DFT results

CO2 (P21, #4)
functional: optB86b-vdW
net magnetic moment: 0.0 μB per atom